Simulation summary

Compound; Space group; Functional; max. atomic moment [μ_B]; μ_0M_s [T]; E(lowest non-FM order) − E(FM) [meV per magnetic atom]
LiNiSnO4; Imma, #74; r²SCAN+U; 1.02; 0.15; 4